AuAl2 in Fm-3m, Co migration by the vacancy mechanism, on Al's site, paired with a vacancy of Al; r2SCAN meta-GGA (remark: not checked against measurements; activation energies built on it missed their lab check); migration barrier (in all three dimensions): 1.11 eV; top of the highest hop in which the guest moves (above the lowest guest-vacancy pair): 1.07 eV
single Ti adatom at a close-packed step of Au(100); r²SCAN+rVV10 (remark: this method missed its lab check on barriers; the adatom is metastable, as it's lower once it enters or rearranges the surface; a lower route may have been missed); hopping barrier along the step's foot: 0.515 eV
amorphous indium gallium oxide with an atomic In:Ga ratio of 1:1, Ga atom (bonded to 4 O at 1.81 to 1.87 Å), quenched structure 8, no defects; r2SCAN meta-GGA (remark: such values missed their lab check; a learned potential made the glass); quadrupole coupling C_Q of ⁷¹Ga: 23.8 MHz; field-gradient asymmetry η: 0.35
HfO₂/SiO₂/(110) Si heterostructure, O atom (bonded to 4 Hf at 2.11 to 2.35 Å; 2.1 Å from the defect's centre; 1.6 Å into the amorphous HfO2 from the SiO2/HfO2 interface nearest the channel's upper face) at an O vacancy (charge 0; 3.5 Å into the amorphous HfO2 from the SiO2/HfO2 interface nearest the channel's upper face) in a stack; HSE06 hybrid DFT (remark: one small model of the interface); intrinsic-atomic-orbital (IAO) charge of O (ground state): -0.82 e
hafnium silicate (HfSiO₄) in I4₁/amd, defect pair of substitutional La on the Hf site and substitutional B on the Si site, Cs geometry, charge q = -1; PBEsol at r²SCAN's lattice; mean distance from B to 4 O neighbours (for the defect's B): 1.479 Å
(0001) surface of AlN with three fluorine atoms for every four outermost aluminum atoms, surface Al atom (bonded to 3 N, and to C of the adsorbate; 1.7 Å below the adsorbate-free surface's top heavy atom) beside intact adsorbed AlMe2Cl, adsorbed at an areal density of 1.00/nm²; PBEsol ΔSCF on r²SCAN+rVV10 geometries (remark: its lab check passed, but had no case like this; the slab has an unscreened polarization field; the slab's own field lowers the top's lines by roughly 0.55 eV against the substrate's; its calibration, in a metal, may not carry over; at best metastable, as a reacted form is lower; a bond of the surface opens); core-level Al 2p3/2 binding energy (from the vacuum level of the adsorbate-free surface, calibrated to one measured line): 79.90 eV
Os-Al compound OsAl in Pm3̄m, Sc diffusion by exchange with a vacancy, substitutional on the Al site, paired with V_Al; optB86b-vdW on r²SCAN geometries (remark: the same calculation in r2SCAN missed its lab check; an upper bound); activation energy of diffusion at a fixed vacancy concentration: 3.56 eV
the aqueous oxidation of the Si-C bond of Si(OH)2F-CH2SiH3 (a cluster model of SiC or SiCO) by H2SO5, 3 further explicit waters, etchant at 1 mol/L, its parts already together, multistep oxidation; B3LYP-D4/C-PCM (remark: this method missed its lab check); Gibbs energy rise at 25 °C (between the two points that set ωB97M-V's barrier): 112.2 kJ/mol